Calculated properties

According to LAK on r2SCAN geometries, an H atom (of a hydroxyl; nearest O at 1.014 and 1.55 Å; its O has Ga at 1.85 Å (which has 4 O), Ga at 2.10 Å (5 O), In at 2.37 Å (5 O)) at interstitial H (charge -1; as a hydroxyl; nearest metals Ga at 2.2 Å, Ga at 2.7 Å, Ga at 2.7 Å, Ga at 2.8 Å and In at 3.0 Å) in amorphous In-Ga-Zn oxide (In:Ga:Zn = 1:4:1) (remark: such values missed their lab check, which had only other elements; a learned potential made the glass; metals trap two of the electrons, and in HSE06 such forms are almost never as stable as charge +1; includes a lasting rearrangement of the glass) has a NQCC C_Q for ²H of 0.164 MHz and a η_Q of 0.09.

According to binary-encounter-Bethe (BEB) theory on Hartree-Fock orbitals with an ωB97M-V threshold, gaseous PH2(NEt2) (name: (diethylamino)phosphine) (remark: not checked against measurements) has an electron-impact TICS at 10 eV of 0.638 Å², an electron-impact TICS at 12 eV of 1.45 Å² and an electron-impact TICS at 15 eV of 2.95 Å².

According to HSE06 hybrid DFT, the complex formed by Ca on the Al site and Si on the Al site in α-Al2O3 (charge -1, spin 1/2, about C1 symmetry, nucleus: O with 1 Si at 1.72 Å and 3 Al at 1.90 to 2.06 Å, 1.72 Å from the atom with the most spin) (remark: this charge is never the stable one) has a N_p↑ − N_p↓ in the atom's PAW sphere of 0.026 electrons.

At the r2SCAN+rVV10 on rescaled rev-vdW-DF2 geometries level, migration of the N atom deeper into Rh at its (100) surface (N coverage 5.2 nm⁻² (3 per cell), least strongly bound atom, lowest-energy subsurface site at depth ≤ 2.15 Å → lowest-energy site at depth 2.15–4.3 Å, others stay on the surface) (remark: not checked against measurements) shows a zero-point-exclusive overall barrier height of 1.99 eV.

According to r2SCAN+rVV10, the reaction N-H* + B(OiPr)3 → N-B(OiPr)2* + iPrOH (first ligand exchange) on β-Si3N4(0001) (NH2: 6.0/nm², NH: 6.0/nm²) (1.50 nm² supercell) has a vacuum-aligned highest occupied eigenvalue of the slab in the final state without any gas-phase product of -4.28 eV, a slab ε_LUMO referenced to the vacuum level (after the step, any evolved gas removed) of -0.60 eV and a reaction-induced change in the cell's outward surface dipole, with any gaseous byproduct removed, relative to the surface before the step of -0.03 e Å.

According to r2SCAN+rVV10, bare Ru(10-10) following nitrogen adsorption, 2.2 × 10¹⁴ cm⁻² N added (0.92 nm² surface cell) (remark: r2SCAN+rVV10's magnetism here may be an artefact) has a mean atoms-in-molecules (AIM) charge by Bader partitioning for added N with Ru coordination number 3 of -0.89 e and an average N-Ru distance for added N with 3 bonded Ru neighbors of 1.927 angstrom.

According to r2SCAN-D4/SMD//B3LYP-D4, Si(OH)3-H + H3O⁺(aq) (acid hydrolysis, Si–H cleavage) (plus 3 explicit H2O, etchant conc. 1 M, proceeding associatively) (remark: this method missed its lab check; a structure keeps a stray imaginary mode; probably too high, as the hydronium must stay beside the bond) has a ΔG of the product complex vs. separated reactants (25 °C) of -49.3 kJ/mol.

At the LAK on r2SCAN geometries level, AlP (F-43m) with Ge on 3.12% of the Al sites (7.6×10²⁰ cm⁻³) (periodic array of neutral dopants, at the undoped r2SCAN lattice, no spin-orbit coupling) (remark: not checked against measurements; dopant states pin the Fermi level, so the carrier count is an estimate) shows an energy shift of the top of the valence band on doping, with the cores of the host atoms lined up of -0.023 eV, a spectral weight retained by the valence band edge of 100 %, a proportion of the VBM wavefunction residing on Ge of 0.5 %, a valence-band-edge spin splitting ΔE_v (minority − majority) of 0.008 eV, a conduction-band shift ΔE_c relative to the undoped crystal, aligned at the host cores of -0.031 eV and a Bloch character retained by the conduction band edge of 99 %.

According to TASK, a Ge dangling bond (backed by two Si and one Ge) with N in place of the Ge near the interface of SiO2 on relaxed Si0.5Ge0.5(001) (in the Si0.5Ge0.5, 1.4 Å away from interface 1) (remark: one site in one model; one charge is only metastable; includes a wider rearrangement of the stack; the same calculation in HSE06 missed its lab check) has a +2/+1 trap level above the Si0.5Ge0.5 valence band edge of -0.63 eV, a +2/0 trap level above the Si0.5Ge0.5 valence band edge of -1.11 eV and a +1/0 trap level above the Si0.5Ge0.5 valence band edge of -1.59 eV.

According to rev-vdW-DF2, a single Ag adatom on bare TiC(100) (remark: the same calculation in r2SCAN+rVV10 missed its lab check on barriers) has an activation energy for adatom hopping along the easiest direction of 0.211 eV.

According to rev-vdW-DF2, the reaction O3* → O2* + O* on Ir(211) precovered with 1.8 CH2CHCH2 per nm² (1.09 nm² cell) (remark: this method missed its lab check on clean surfaces' barriers; a stray imaginary mode, so a lower structure may lie near; an adsorbed state may be short-lived; it may split as it lands; no saddle, as the path falls straight to the products) has an E_a along the proposed path (from the adsorbed reactant) of 0.00 eV.

At the rev-vdW-DF2 level, the surface step Co(CH2CHCH2)(CO)3(ads) → Co(CO)3(ads) + CH2CHCH2(ads) on Co/Si-terminated CoSi(100) with a preadsorbed I coverage of 5.1 nm⁻² (surface cell area 1.56 nm²) (remark: this method missed its lab check on clean surfaces' barriers; it binds differently on the clean surface) shows a transition-state energy relative to that on the clean surface, both referenced to the gas phase of 1.14 eV.

At the DFT-LDA level, polar Pca2₁ HfO2 with cation-site fractions of 6.25% Sc and 3.12% Mo (unstressed, disorder represented by a single Hf29Sc2MoO64 quasirandom cell) (remark: not checked against measurements) shows an a-axis lattice parameter of 5.177 angstrom, a b lattice parameter of 4.967 angstrom and a cell length c of 4.992 angstrom.

At the r2SCAN with a full core hole level, the mean spectrum of 8 random O atoms in amorphous In-Ga-Zn-O (In:Ga:Zn = 1:3:6) (quenched structure 8, no defects, broadening of 1 eV, energy axis shifted so the ZnO peak matches experiment) (remark: such values missed their lab check; a learned potential made the glass) shows an oxygen K-edge XAS onset (0.25 Mb cross-section threshold) of 532.15 eV, a spectral centroid E_c of the oxygen K-edge absorption in the range 528 to 548 eV of 538.58 eV and an O K-edge absorption peak energy (single peak) of 534.9 eV.

According to r2SCAN+rVV10, NH2/H-terminated AlN(10-10) (NH2 on every top Al, H on every top N) with 8.6 HCl nm⁻² adsorbed (0.93 nm² surface cell) (remark: a rebuilt layer, which a real surface needn't reach) has a mean Bader charge on the unmodified surface, lifted N bonded to 1 added H of -1.55 e and a mean Bader charge of lifted surface N bonded to 1 H from the added atoms, after modification of -1.28 e.

According to harmonic transition-state theory on r2SCAN+rVV10//rev-vdW-DF2, the reaction Si2Cl6* → 2 SiCl3* on Ni-terminated δ-Ni2Si(100) (axes b < a < c) precovered with 1.9 PF3 per nm² (surface cell area 1.05 nm²) (remark: the same calculation in rev-vdW-DF2 missed its lab check on clean surfaces' barriers; close to its periodic image, so may depend on the cell's size; only an estimate, as no saddle converged) has a lg(k_fwd/s⁻¹) at 200 °C of 5.8, a lg(k_fwd/s⁻¹) at 300 °C of 6.9, a lg(k_fwd/s⁻¹) at 400 °C of 7.8 and a log10 k_b (s⁻¹ per site, unit coverages) at 300 °C of -13.1.